Computed values

According to SevenNet-0 (machine-learned potential), Sc2InSe (R-3m) (remark: doubtful: it relaxed to a cell whose proportions differ from the given one's by over 8%; without LO-TO splitting) has a highest-frequency Γ mode without LO–TO splitting of 256 cm-1.
At the DFT (PBEsol) level, the neutral point defect Pbᵢ in PbMg₄P₂As₂ (P4/mmm) (36-atom cell, chemical potentials of the pure elements) shows a formation energy E_f of 1.94 eV.
At the GW (G₀W₀@PBEsol) level, the (100) surface of Mg3S2Se (Immm) (9.3 Å film) shows a theoretical energy gap of 2.81 eV.
According to TASK, ordered Zr₀.₇₅Ti₀.₂₅SiO₄ (C2) has a harmonic mean of the directional hole effective masses of 1.651 m0.